TaMo2CN2 (space group Cm) by r2SCAN+SOC -> volume per atom 10.4 Å3/atom
CaNi2AgZn2 (space group P-3m1, No. 164) by HSE06 -> volume per atom 17.0 Å3/atom